| Formula | Space group | Functional | Voigt–Reuss–Hill shear modulus [GPa] | Modulus of elasticity (Hill average) [GPa] | ω_max(Γ) of the simulation cell [cm-1] | Energy of mixing ΔE_mix (reference states: HfO2 and ZrO2, both in space group Pnma) [meV atom⁻¹] | Isotropic Poisson ratio (VRH) | Longitudinal wave speed cL in a polycrystal [km/s] |
|---|---|---|---|---|---|---|---|---|
| ordered Hf0.25Zr0.75O2 | Pm, monoclinic | MACE-MPA-0 (machine-learned potential) | 80.14 | 213.3 | 661.7 | 0.432 | 0.331 | 6.425 |